Computed values

Within optB88-vdW//rev-vdW-DF2, CH₃C adlayer on the Al-terminated Al₃Ta (110) facet (A = 1.4 nm²) (remark: not checked against measurements; the surface itself rearranges) is found to have an integral formation energy per adsorbate at 7.2 nm⁻², CH₄(g)/H₂(g) references of 2.27 eV and an integral formation energy per adsorbate at 12.9 nm⁻², CH₄(g)/H₂(g) references of 3.20 eV.